WSnO$_5$ [Amm2], with the lattice vectors of VWO$_5$ / PBEsol / average distance from each atom to its closest neighbor: 1.854 angstrom / mean distance between the tin site and the 6 closest atoms: 1.990 angstrom
Ti2SnO6 [C222], on the lattice of Ti2GeO6 / PBE / average distance from each atom to its closest neighbor: 1.801 angstrom / mean distance between the tin site and the 4 closest atoms: 1.923 angstrom
GeBi$_2$Te$_4$, ultrathin sheet, uniaxial Δa/a$_0$ = +1%, with a the shortest lattice vector / PBEsol / average distance from each atom to its closest neighbor: 2.999 angstrom / vertical distance between the top and bottom atoms: 10.89 angstrom / shortest Te nearest-neighbour distance: 2.964 angstrom / distance from Te to its farthest first-shell neighbor: 3.237 angstrom / resulting in-plane strain in the transverse direction: -0.230 %
WGe$_2$ [I4/mmm], +1.5% strain along the [001] axis, no transverse cell relaxation / PBEsol / average distance from each atom to its closest neighbor: 2.699 angstrom / shortest W nearest-neighbour distance: 2.699 angstrom / distance from W to its farthest first-shell neighbor: 2.810 angstrom
MoVSe$_3$Te [P3m1], with the lattice vectors of WMoSe$_3$Te / rev-vdW-DF2 / average distance from each atom to its closest neighbor: 2.552 angstrom / mean distance between the vanadium site and the 6 closest atoms: 2.506 angstrom
SiAl$_5$ [C2/m], with the lattice vectors of GaAl$_5$ / PBEsol / average distance from each atom to its closest neighbor: 2.786 angstrom / mean distance between the silicon site and the 12 closest atoms: 2.840 angstrom
Ni$_3$Sc [Pm-3m], with the lattice vectors of ScPt$_3$ / PBEsol / average distance from each atom to its closest neighbor: 2.795 angstrom / mean distance between the nickel site and the 12 closest atoms: 2.795 angstrom
Al$_3$GaAs$_3$Sb [Cm], [001], [010] shear strain component = +1.5% / LDA / average distance from each atom to its closest neighbor: 2.457 angstrom / shortest As nearest-neighbour distance: 2.420 angstrom / distance from As to its farthest first-shell neighbor: 2.482 angstrom
ordered GeS$_{1.5}$Se$_{0.5}$, ultrathin sheet, with the lattice vectors of Sn$_2$S$_3$Se / PBEsol / average distance from each atom to its closest neighbor: 2.492 angstrom / vertical distance between the top and bottom atoms: 2.782 angstrom / mean distance between the germanium site and the 6 closest atoms: 2.517 angstrom
InCuBr$_4$ [C2/m], with the lattice vectors of CuGaBr$_4$ / PBE+D3(BJ) / average distance from each atom to its closest neighbor: 2.634 angstrom / mean distance between the indium site and the 6 closest atoms: 2.692 angstrom
Ge$_2$SiN$_4$ [R3m], +4.5% biaxial (11-20) strain at constant perpendicular cell length / PBEsol / average distance from each atom to its closest neighbor: 1.925 angstrom / shortest Ge nearest-neighbour distance: 1.923 angstrom / distance from Ge to its farthest first-shell neighbor: 2.100 angstrom
InAg$_4$Y [F-43m], with the lattice vectors of YCu$_4$In / LDA / average distance from each atom to its closest neighbor: 2.634 angstrom / mean distance between the silver site and the 6 closest atoms: 2.493 angstrom
ordered AlP$_{0.25}$As$_{0.75}$ [Cm], with the lattice vectors of Ga$_4$PAs$_3$ / PBE / average distance from each atom to its closest neighbor: 2.439 angstrom / mean distance between the aluminum site and the 4 closest atoms: 2.463 angstrom
TiSe$_2$, ultrathin sheet / PBEsol / average distance from each atom to its closest neighbor: 2.534 angstrom / vertical distance between the top and bottom atoms: 3.115 angstrom / a-axis length: 3.462 angstrom / mean distance between the titanium site and the 6 closest atoms: 2.534 angstrom
Nb$_2$TaC$_3$ [Cm], with the lattice vectors of TaNb$_2$N$_3$ / r²SCAN / average distance from each atom to its closest neighbor: 2.225 angstrom / mean distance between the carbon site and the 6 closest atoms: 2.230 angstrom
GaScO$_3$ [R32], with the lattice vectors of InGaO$_3$ / PBE / average distance from each atom to its closest neighbor: 2.057 angstrom / mean distance between the scandium site and the 6 closest atoms: 2.171 angstrom
WNb$_2$Ta$_2$C$_5$ [R-3m], +2% biaxial (0001) strain at constant perpendicular cell length / PBEsol / average distance from each atom to its closest neighbor: 2.231 angstrom / shortest Nb nearest-neighbour distance: 2.243 angstrom / distance from Nb to its farthest first-shell neighbor: 2.270 angstrom
PtPdRb$_4$C$_4$ [C2/m], [010], [100] shear strain component = +4.5% / PBEsol / average distance from each atom to its closest neighbor: 2.149 angstrom / shortest Rb nearest-neighbour distance: 3.113 angstrom / distance from Rb to its farthest first-shell neighbor: 3.974 angstrom
TaScLi$_2$S$_4$ [P2/m], +3% strain along the [010] axis, no transverse cell relaxation / PBE / average distance from each atom to its closest neighbor: 2.556 angstrom / shortest Li nearest-neighbour distance: 2.588 angstrom / distance from Li to its farthest first-shell neighbor: 2.671 angstrom
ZnCu$_2$SiS$_4$ [Pmn2$_1$], -3.6% biaxial (001) strain at constant perpendicular cell length / PBEsol / average distance from each atom to its closest neighbor: 2.155 angstrom / shortest S nearest-neighbour distance: 2.109 angstrom / distance from S to its farthest first-shell neighbor: 2.285 angstrom
RbSn2AsBr2 [P-6m2], strained +0.75% in shear between [1-100] and [11-20] / PBEsol / average distance from each atom to its closest neighbor: 3.107 angstrom / shortest As nearest-neighbour distance: 2.940 angstrom / distance from As to its farthest first-shell neighbor: 2.949 angstrom
MoSe$_2$, ultrathin sheet, biaxial in-plane strain ε = -1% / PBE / average distance from each atom to its closest neighbor: 2.534 angstrom / vertical distance between the top and bottom atoms: 3.362 angstrom / shortest Se nearest-neighbour distance: 2.534 angstrom / distance from Se to its farthest first-shell neighbor: 2.534 angstrom
In$_2$PtSr [Cmcm], [001], [100] shear strain component = +1.5% / PBE / average distance from each atom to its closest neighbor: 2.896 angstrom / shortest In nearest-neighbour distance: 2.819 angstrom / distance from In to its farthest first-shell neighbor: 3.648 angstrom
TaNb3C4 [Pm], on the lattice of TaNb3N4 / PBE / average distance from each atom to its closest neighbor: 2.036 angstrom / mean distance between the carbon site and the 4 closest atoms: 2.043 angstrom
ordered Ge$_{0.25}$Si$_{0.75}$O$_2$ [C2], +1.6% biaxial (001) strain at constant perpendicular cell length / LDA / average distance from each atom to its closest neighbor: 1.623 angstrom / shortest Si nearest-neighbour distance: 1.609 angstrom / distance from Si to its farthest first-shell neighbor: 1.619 angstrom
Cr$_3$InO$_4$Cl$_4$, ultrathin sheet, biaxial in-plane strain ε = +1.5% / PBEsol / average distance from each atom to its closest neighbor: 2.120 angstrom / vertical distance between the top and bottom atoms: 5.122 angstrom / shortest Cr nearest-neighbour distance: 1.966 angstrom / distance from Cr to its farthest first-shell neighbor: 2.056 angstrom
VTaTi$_2$Ge$_2$Si$_6$ [C2], -3% strain along the [010] axis, no transverse cell relaxation / PBEsol / average distance from each atom to its closest neighbor: 2.518 angstrom / shortest Si nearest-neighbour distance: 2.487 angstrom / distance from Si to its farthest first-shell neighbor: 3.230 angstrom
calcite-type NaNO$_3$, [0001], [11-20] shear strain component = +1.5% / PBEsol / average distance from each atom to its closest neighbor: 1.484 angstrom / shortest Na nearest-neighbour distance: 2.387 angstrom / distance from Na to its farthest first-shell neighbor: 2.418 angstrom
ordered W$_{0.5}$Mo$_{0.5}$Se$_2$, ultrathin sheet / PBE / average distance from each atom to its closest neighbor: 2.544 angstrom / vertical distance between the top and bottom atoms: 3.348 angstrom / a-axis length: 3.322 angstrom / unit cell dimension b: 5.755 angstrom / mean distance between the selenium site and the 3 closest atoms: 2.546 angstrom
CdAsTe$_3$ [C2/m], -3% biaxial (001) strain at constant perpendicular cell length / PBE+D3(BJ) / average distance from each atom to its closest neighbor: 2.641 angstrom / shortest As nearest-neighbour distance: 2.542 angstrom / distance from As to its farthest first-shell neighbor: 2.569 angstrom
Ag$_3$LiO$_2$ [Ibam], [010], [001] shear strain component = +3.38% / PBEsol / average distance from each atom to its closest neighbor: 2.043 angstrom / shortest Ag nearest-neighbour distance: 2.085 angstrom / distance from Ag to its farthest first-shell neighbor: 2.121 angstrom
CdCl$_2$, ultrathin sheet / PBE / average distance from each atom to its closest neighbor: 2.677 angstrom / vertical distance between the top and bottom atoms: 2.882 angstrom / a-axis length: 3.908 angstrom / mean distance between the cadmium site and the 6 closest atoms: 2.677 angstrom